Calculations on P substituting for Si at the (101) twin boundary in C54 TiSi2 (one solute atom per 0.80 nm², with a the shortest axis and c the longest) with RPBE (remark: not checked against measurements) yield a min E_seg vs. substitutional solute in bulk TiSi₂ (E_seg < 0: segregation favored) of 0.08 eV.